Calculated properties

barium zirconium trisulfide (BaZrS3) (P3m1) was studied in optB88-vdW, where its me* equals 0.90 m_e.
ZnSn3O4 (P4mm) was studied in r²SCAN+D3(BJ), where its me* equals 0.50 m_e.
LaBiIn2O6 (P-3m1) (-0.8% biaxial strain in the (0001) plane) was studied in GGA-PBEsol, where its me* equals 0.55 m_e.
Within GGA-PBEsol, ordered Ga0.5Al0.5P0.375As0.625 (Pm) is found to have a me* of 0.15 m_e.
Within GGA-PBE, a sheet of BiSb3Se3Te3 (-1.2% biaxial strain in its plane) is found to have a me* of 0.11 m_e.
Within LDA, GeSi2N4 (Pm) (at 6 GPa) is found to have a me* of 0.53 m_e.
Tl3GeF7 (P4/mbm) (+1.6% biaxial strain in the (001) plane, other dimensions held) was studied in r²SCAN, where its me* equals 0.51 m_e.
LuAlZrO5 (Amm2) (at 6 GPa) was studied in LDA, where its me* equals 0.65 m_e.
Within GGA-PBE, chalcopyrite BeSiN2 (I-42d) (+0.8% uniaxial strain along [001]) (remark: doubtful) is found to have a me* of 0.38 m_e.
Within GGA-PBE, Ge5HfN8 (Pm) is found to have a me* of 0.24 m_e.
TiGeO4 (F-43m) was studied in PBE+U, where its me* equals 1.91 m_e.
Within LDA, GeSiO4 (C2) (on the lattice of SnSiO4) is found to have a me* of 0.59 m_e.
B2NP (Amm2) (at 1 GPa) was studied in rVV10, where its me* equals 0.45 m_e.
Within GGA-PBE, RbMg4ScAs4 (P2/m) (+2% biaxial strain in the (001) plane) (remark: doubtful) is found to have a me* of 0.42 m_e.
GaAl2N2P (P21) (+3% uniaxial strain along [100]) was studied in GLLB-SC, where its me* equals 0.27 m_e.
Within LAK, In5Cl9 (R-3c) (-2.4% biaxial strain in the (0001) plane) is found to have a me* of 0.70 m_e.
CuC5N3H4S (P21) was studied in r²SCAN+D3(BJ), where its me* equals 5.77 m_e.
Within GGA-PBEsol, ScCu2AlO4 (P-3m1) is found to have a me* of 0.60 m_e.
ordered BaHf0.5Zr0.5O3 (P4/mmm) (-1.6% biaxial strain in the (110) plane) was studied in SCAN, where its me* equals 0.50 m_e.
Within optB88-vdW, HgZn3S3Se (P3m1) (+2% uniaxial strain along [1-100]) is found to have a me* of 0.12 m_e.
PbHgS2 (P3m1) was studied in optB88-vdW, where its me* equals 0.24 m_e.
KTaO3 (Pm-3m) (-2% biaxial strain in the (001) plane) was studied in GGA-PBE, where its me* equals 0.40 m_e. Measurements on KTaO3 (Pm-3m) find an electron mass of 0.5 m_e (density-of-states, degenerate n-type, Schottky barrier tunnelling).
NaOH (Pbcm) was studied in RPBE, where its me* equals 0.46 m_e.
Within r²SCAN, perovskite YGaO3 (Pnma) is found to have a me* of 0.47 m_e.
zinc-blende gallium(III) nitride (F-43m) was studied in GGA-PBEsol, where its me* equals 0.14 m_e. When it is measured, the electron mass is 0.15 m_e (zincblende).
KH2PO3Te (Cm) (+2.4% uniaxial strain along [010], other dimensions held) was studied in r²SCAN, where its me* equals 0.65 m_e.
Within GGA-PBE, Rb2TeCl3Br3 (R3m) (remark: doubtful) is found to have a me* of 0.47 m_e.
Within r²SCAN+D3(BJ), ordered GaSe0.25S0.75 (P3m1) is found to have a me* of 0.54 m_e.
monoclinic potassium hexabromostannate(IV) (-1.5% biaxial strain in the (001) plane) was studied in r²SCAN, where its me* equals 0.63 m_e.
ordered Cd0.75Zn0.25Te0.5Se0.5 (Amm2) (-1.2% uniaxial strain along [001]) was studied in r²SCAN, where its me* equals 0.10 m_e.
Within GLLB-SC, Cs2KYCl6 (Fm-3m) is found to have a me* of 1.26 m_e.
spinel cadmium selenochromite was studied in GGA-PBE, where its me* equals 0.14 m_e.